## MoO2Br2 adsorbate on Si-terminated Mo3Si(110) bearing 5.9 I atoms nm⁻², A = 1.35 nm²
rev-vdW-DF2 results
remark: the layer rearranges into a higher form than its reference, and a lower one may exist
nearest surface Si distance from adsorbate Mo: 2.45 Å
minimum Mo(ads)-Mo(surf) bond distance: 2.72 Å
nearest surface Mo distance from adsorbate Br: 2.70 Å
nearest surface Si distance from adsorbate O: 1.67 Å
nearest surface Mo distance from adsorbate O: 2.11 Å
longest intra-adsorbate Mo-Br bond length: 2.79 Å

## MoOI3* on Si-terminated Mo5Si3(110)
rev-vdW-DF2 results
nearest surface Si distance from adsorbate Mo: 2.45 Å
minimum Mo(ads)-Mo(surf) bond distance: 3.08 Å
nearest surface Mo distance from adsorbate I: 2.77 Å
nearest surface Si distance from adsorbate O: 1.64 Å
longest intra-adsorbate Mo-I bond length: 2.96 Å
Mo-O bond length of the adsorbed species: 2.06 Å